Simulation summary

Crystal  Space group  Case  Theory  Remark  Heat of formation [eV atom⁻¹]
tetragonal LaRhNP  #129  -  DFT-r2SCAN  -  -1.42
Ag2CdP2S6  C2/c  -  MACE-MPA-0+D3(BJ) (machine-learned potential)  -  -0.37
triclinic Mg4Si3GeP2As6  #1  -  DFT-HSE06  -  -0.41
triclinic K2Sb2STe3  #1  -  DFT-PBEsol  -  -0.52
Ti4Mo2CoNi  I4/mmm  -  SevenNet-l3i5 (machine-learned potential)  -  -0.37
monoclinic Sc6N5  #12  -  DFT-r2SCAN  -  -2.02
monoclinic InGa7P6As2  #8  -  N12  -  -0.37
monoclinic Ta8Nb3  #12  -  DFT-HSE06  doubtful: it includes the strain energy of another functional's geometry  0.00
monoclinic SnGeSb4Te8  #12  sheet, 1L  r2SCAN+rVV10  -  -0.09
tetragonal V5Rh4Pd  #123  -  LAK  doubtful: it includes the strain energy of another functional's geometry  -0.29
Ti4Mo  P21/m  -  DFT-HSE06  doubtful: it includes the strain energy of another functional's geometry  0.05
orthorhombic Zr4Sn  #74  -  DFT-HSE06  -  -0.23